Calculated properties

optB88-vdW//rev-vdW-DF2 predicts that Mo(PF$_{3}$)$_{6}$ on I-precovered Mo(110) (3.4 I/nm²) (slab cell with a surface area of 1.75 nm²) (remark: the same calculation in rev-vdW-DF2 missed its lab check on clean surfaces; a ligand is bound by another atom than usual) has an adsorption energy (negative if bound) of -1.07 eV.